Simulation summary

At the DFT (r2SCAN) level, Sc₂CoNi (space group Fm3̄m) shows a spin stiffness D of 1750 meV Å² and an exchange stiffness A of 12 pJ/m.

At the PBE0 level, Ba_Hf–C_O in monoclinic HfO₂ shows a binding energy Eb (positive = bound) for (Ba_Hf–C_O)²⁺ from Ba_Hf²⁻ + C_O⁴⁺ of 3.66 eV and a binding energy Eb (positive = bound) for (Ba_Hf–C_O)⁴⁻ from Ba_Hf²⁻ + C_O²⁻ of -1.75 eV.

According to hybrid DFT (HSE06), a random alloy of SnSe0.1Te0.9 (space group Pnma) has a calculated minimum direct band gap of 1.03 eV.

According to r2SCAN + SOC, NiPt₂Au (space group R3̄m) has a m_orb(Ni) for M ∥ c of 0.042 μB, a m_orb(Pt) for M ∥ c of 0.042 μB, a nickel orbital moment m_orb for S ∥ a of -0.001 μB, a platinum orbital moment m_orb for S ∥ a of 0.066 μB and a gold orbital moment m_orb for S ∥ a of 0.002 μB.

At the r2SCAN + SOC level, Ca₂Mn₂Si₂C (space group C2/m) shows a Mn orbital magnetic moment (spin quantization axis along b) of 0.008 μB, a C orbital magnetic moment (spin quantization axis along b) of -0.003 μB, an orbital moment μL of Mn for spins parallel to [0.24 0 1] of 0.006 μB and an orbital moment μL of C for spins parallel to [0.24 0 1] of -0.004 μB.

At the DFT (r2SCAN) level, Ir-193 Mossbauer data on Ca₂IrCu (space group Amm2) shows an iridium quadrupole splitting Δ of 1.66 mm/s, an iridium electric field gradient (Vzz) of 10.3 ×10²¹ V/m² and an iridium electric field gradient (EFG) asymmetry parameter of 0.55.

At the r2SCAN + SOC level, Sc3MnRh4 (space group P4/mmm) shows a m_orb(Mn) for M ∥ c of 0.013 μB and a manganese orbital moment m_orb for S ∥ a of 0.013 μB.

At the r2SCAN + SOC level, n-type conduction in Ca₃Ga₅ (space group Cmcm) (remark: The undoped crystal's own electrons and holes change the coefficient by 10 μV/K or more up to 10²¹ per cm³ at 300 K, up to 10²¹ at 600 K and up to 10²¹ at 900 K, and the second set's often at heavier doping and lower temperature too. Those values, of which some even have their sign reversed, hang on the overlap, and on giving electrons and holes the same relaxation time. r2SCAN can close a real gap. HSE06 gives these bands no gap) shows a 600 K Seebeck coefficient when doped to 1e+21 carriers per cubic centimeter of 16 μV K⁻¹.